First-principles data

Task: estimate the HSE06 result for interstitial H near the interface of amorphous Al2O3 on β-Ga2O3(-201) (0.0 Å into the β-Ga2O3 from interface 2, bonded to 1 O at charge +1, bonded to 1 Ga at charge -1) (remark: one site in one model; shallow levels aren't counted; its depth differs with its charge).
Answer: stable charge with the Fermi level at the VBM of β-Ga2O3 1 e and stable charge with the Fermi level at the CBM of β-Ga2O3 -1 e